When tetragonal TaP(001) on monoclinic SrSiO3(11-1) is calculated with r2SCAN+rVV10 (remark: this method failed a lab check: work of separation), the work of separation is 0.41 J/m2.

When tetragonal AlInP2(100) [zincblende (110)] on orthorhombic Au2O3(110) is calculated with r2SCAN+rVV10, the work of separation is 3.30 J/m2 and the interface dipole Δ is -1.71 eV.

When P-43m Cu3TaS4(100) on C2/c Bi2Ti4O11(100) is calculated with r2SCAN+rVV10, the work of separation is 0.32 J/m2.

We ran r2SCAN+rVV10 on Cmcm InPO4(011) on Pna21 CdP2(100) and found that its work of separation is 0.77 J/m2 and its interface dipole Δ is 1.91 eV.

When hexagonal Cr2AlC(0001) on tetragonal FePt(100) is calculated with r2SCAN+rVV10, the work of separation is 4.94 J/m2.

We ran r2SCAN+rVV10 on Cc Cu2SiS3(010) on I-42d SiO2(100) and found that its work of separation is 0.86 J/m2 and its interface dipole Δ is 0.83 eV.

We ran r2SCAN+rVV10 on Sb(0001) on TiO2(110) (rutile structure) (remark: this method failed a lab check: a work of adhesion's change between two substrates) and found that its work of separation is 0.31 J/m2, its effective work of adhesion min(W_sep, 2γ_metal) is 0.31 J/m2 and its contact angle (CA) is 89 deg.

We ran r2SCAN+rVV10 on tetragonal Y2Ge2O7(100) on tetragonal TlInTe2(110) and found that its work of separation is 0.53 J/m2 and its interface dipole Δ is -0.32 eV.

When Fddd BaAu2P4(001) on F-43m ZnS(110) is calculated with r2SCAN+rVV10, the work of separation is 0.77 J/m2 and the interface dipole Δ is -0.64 eV.

When AlPO4(10−12) (berlinite type) covered by Ir(111) is calculated with r2SCAN+rVV10 (remark: this method failed a lab check: a work of adhesion's change between two substrates), the work of separation is 0.86 J/m2, the effective work of adhesion min(W_sep, 2γ_metal) is 0.86 J/m2 and the contact angle (CA) is 136 deg.

When LiGaO2(100) (β-NaFeO2 type) covered by Ag(111) is calculated with r2SCAN+rVV10 (remark: this method failed a lab check: a work of adhesion's change between two substrates), the work of separation is 0.63 J/m2 and the effective work of adhesion min(W_sep, 2γ_metal) is 0.63 J/m2.

We ran r2SCAN+rVV10 on Fm-3m Pb(110) on Ia-3d Y3Al5O12(110) (remark: this method failed a lab check: work of separation) and found that its work of separation is 0.76 J/m2.

When hexagonal Co(0001) on cubic VN(100) is calculated with r2SCAN+rVV10, the work of separation is 2.79 J/m2.

We ran r2SCAN+rVV10 on cubic ThN(100) on monoclinic SrAl4O7(001) (remark: this method failed a lab check: work of separation) and found that its work of separation is 1.53 J/m2.

We ran r2SCAN+rVV10 on Pna21 MgSiN2(010) on Fd-3m C(110) and found that its work of separation is 1.97 J/m2 and its interface dipole Δ is -1.25 eV.

When Cmcm HfSi2(010) on P63mc AlN(11-20) is calculated with r2SCAN+rVV10 (remark: this method failed a lab check: work of separation), the work of separation is 2.97 J/m2.

When I-42d SiO2(110) on Fddd InOF(011) is calculated with r2SCAN+rVV10, the work of separation is 1.10 J/m2 and the interface dipole Δ is 0.90 eV.

When Zn(0001) on Mo2C(101) (ζ-Fe2N structure) is calculated with r2SCAN+rVV10, the work of separation is 2.41 J/m2, the effective work of adhesion min(W_sep, 2γ_metal) is 1.15 J/m2 and the contact angle (CA) is 0 deg.

We ran r2SCAN+rVV10 on cubic ZrN(100) on tetragonal TaP(001) (remark: the work of separation and contact potential missed their lab checks) and found that its work of separation is 3.71 J/m2.

When sulvanite-type Cu3TaTe4(110) on cubic HfO2(110) is calculated with r2SCAN+rVV10, the work of separation is 0.48 J/m2.

When cubic HfRu(111) on cubic HfB12(111) is calculated with r2SCAN+rVV10, the work of separation is 4.95 J/m2 and the Φ(HfRu) − Φ(HfB12) is -1.34 eV.

We ran r2SCAN+rVV10 on P4/mmm FePd(101) on Fdd2 PdF4(010) (remark: this method failed a lab check: work of separation) and found that its work of separation is 3.89 J/m2.

We ran r2SCAN+rVV10 on trigonal TiS2(0001) on rhombohedral Ga3PO7(11-20) and found that its work of separation is 0.38 J/m2, its minimum distance across the interface d_min is 2.52 Å and its interface dipole Δ is -0.94 eV.

We ran r2SCAN+rVV10 on I4/m Nb4N5(100) on P-62m Pd2Si(10-10) and found that its work of separation is 2.10 J/m2, its minimum distance across the interface d_min is 1.81 Å and its Φ(Nb4N5) − Φ(Pd2Si) is -1.44 eV.

We ran r2SCAN+rVV10 on I41md TaP(001) on P6/mmm VB2(10-12) (remark: the work of separation and contact potential missed their lab checks) and found that its work of separation is 2.85 J/m2.

When D022 NbGa3(101) on SiO2(100) [I-42d] is calculated with r2SCAN+rVV10 (remark: this method failed a lab check: work of separation), the work of separation is 0.99 J/m2.

When rhombohedral CaPtF6(01-12) on trigonal GaPO4(10-10) is calculated with r2SCAN+rVV10, the work of separation is 0.40 J/m2 and the interface dipole Δ is 1.00 eV.

We ran r2SCAN+rVV10 on tetragonal NbP(001) on cubic ZnS(100) (remark: this method failed a lab check: work of separation) and found that its work of separation is 0.55 J/m2.

When tetragonal Pb2ZrTiO6(100) [perovskite (110)] on γ-Bi2MoO6(100) is calculated with r2SCAN+rVV10, the work of separation is 1.60 J/m2 and the interface dipole Δ is -2.05 eV.

When Si3N4(10−10) (α-silicon nitride structure) covered by TiN(001) is calculated with r2SCAN+rVV10 (remark: this method failed its lab check), the work of separation is 2.02 J/m2, the effective work of adhesion min(W_sep, 2γ_metal) is 2.02 J/m2 and the contact angle (CA) is 89 deg.

When Cmce CoGe2(110) on I-42d CdGeAs2(100) is calculated with r2SCAN+rVV10 (remark: this method failed a lab check: work of separation), the work of separation is 1.92 J/m2.

When tetragonal ZrS(001) on tetragonal NbAs(001) is calculated with r2SCAN+rVV10 (remark: the work of separation and contact potential missed their lab checks), the work of separation is 1.51 J/m2 and the Φ(ZrS) − Φ(NbAs) is -0.99 eV.